Calculated properties

Q: What does DFT-PBEsol give for InSn (I4_1/amd, no. 141) (remark: doubtful)?
A: The density of electronic states g(E) within roughly 0.2 eV on either side of the Fermi level is 0.465 states/eV per atom.

Task: estimate the DFT-PBEsol result for the (110) surface of Ba2Mg3Pt2 (C2/m) (4.0 Å film).
Answer: vacuum work function 2.2 eV

Task: estimate the MACE-MPA-0+D3(BJ) (machine-learned potential) result for Hg substituting for Zn (site 1 of 3) in MgCdZn6S8 (P-42m) (1 in 12).
Answer: substitution energy 1.4 eV

Task: estimate the MEAM (force field) result for MnCo2Ni12 (C2/m, no. 12).
Answer: K0 191 GPa

Q: What does DFT-PBEsol give for Rb2NaP (P6_3/mmc, no. 194)?
A: The electron band mass is 0.12 m0.

Task: estimate the optB88-vdW result for a neutral Te vacancy (site 3 of 3) in Ba2GaTe4 (P21/m) (28-atom cell) (remark: doubtful).
Answer: density of electronic states g(E) within roughly 0.4 eV on either side of the Fermi level 0.020 states/eV per atom

Task: estimate the DFT (r2SCAN) result for Cd substituting for In (Cd_In) in NiCu2In (P4/mmm, no. 123) (1 in 8).
Answer: substitution energy 0.3 eV

Task: estimate the PET-MAD-S 1.6 (machine-learned potential) result for a (1 1 0) slab of Ag8In3 (C2/m, no. 12) (3.7 Å film).
Answer: surface energy 0.9 J/m²

Task: estimate the TM result for a neutral O interstitial defect (O_i) in Zr3CoPtNiAl3 (P3, no. 143) (27-atom cell).
Answer: density of electronic states g(E) within roughly 0.4 eV on either side of the Fermi level 0.512 states/eV per atom

Task: estimate the DFT-PBEsol result for SrCaAuAl (Amm2, no. 38).
Answer: lowest zone-centre optic mode frequency (negative when imaginary) 81.54 cm^-1

Q: What does r2SCAN+SOC give for a (11-20) slab of TaNbInC (P-6m2, no. 187) (6.3 Å film)?
A: The density of electronic states g(E) within roughly 0.2 eV on either side of the Fermi level is 0.513 states/eV per atom.

Q: What does PET-OMat-S (machine-learned potential) give for a (0 0 1) slab of Ti3W (Cmcm, no. 63) (8.8 Å film)?
A: The surface energy is 1.7 J/m².

Q: What does hybrid DFT (HSE06) give for a (10-11) slab of tin sesquiselenide (R-3c, no. 167) (8.7 Å film)?
A: The density of electronic states g(E) within roughly 0.2 eV on either side of the Fermi level is 0.366 states/eV per atom.

Q: What does DFT (r2SCAN) give for MgZn3Ag2F10 (Cm) (remark: doubtful)?
A: The orientationally averaged effective hole mass (harmonic average) is 4.193 m0.

Q: What does r2SCAN+D4 give for a neutral Al-on-Ga antisite in MgGaAlO4 (C2/m) (42-atom cell) (remark: doubtful: the cell isn't fully relaxed)?
A: The calculated widest DOS gap near the Fermi level EF is 4.815 eV and the calculated HOMO-LUMO energy gap ΔEHL is 4.815 eV.

Q: What does DFT-PBEsol give for Hf5ZrAlAs2 (Amm2, no. 38)?
A: The volume per atom is 19 Å3/atom.

Task: estimate the DFT (r2SCAN) result for Ga2S2Se (I4_1md, no. 109).
Answer: K0 32 GPa

Q: What does DFT (r2SCAN) give for BaInBi4 (F-43m, no. 216) (remark: doubtful)?
A: The density of electronic states g(E) within roughly 0.4 eV on either side of the Fermi level is 0.522 states/eV per atom.

Task: estimate the OFR2 result for Cl substituting for O (Cl_O) (site 2 of 3) in zinc tantalate (Imm2, no. 44) (1 in 24).
Answer: calculated widest DOS gap near the Fermi level EF 2.932 eV and calculated HOMO-LUMO energy gap ΔEHL 0.000 eV
As measured, undoped ZnTa2O6 (Pbcn) has a band gap of 4.36 eV.

Q: What does hybrid DFT (HSE06) give for AgFeRh4AlGa (I-4m2, no. 119)?
A: The calculated band gap is 0.0 eV.

Task: estimate the hybrid DFT (HSE06) result for La4AsTe3 (I4/mmm, no. 139).
Answer: K0 61 GPa

Task: estimate the DFT (r2SCAN) result for TiTa2Nb5C4 (P3m1, no. 156).
Answer: length of lattice vector a 3.115 angstrom and unit cell dimension c 19.85 angstrom

Task: estimate the DFT-PBEsol result for the neutral Na vacancy (V_Na) (site 1 of 2) in Na3GaI4 (I4/mmm, no. 139) (32-atom cell) (remark: doubtful: the moment doesn't fit the electron count, so bands are partly filled on this k-mesh).
Answer: net spin magnetization integrated over the cell 0.539 μ_B and maximum local spin moment 0.044 μ_B

Q: What does DFT-PBEsol give for a (1 1 0) slab of In3Te (P4/mmm, no. 123) (13.9 Å film)?
A: The density of electronic states g(E) within roughly 0.2 eV on either side of the Fermi level is 0.393 states/eV per atom.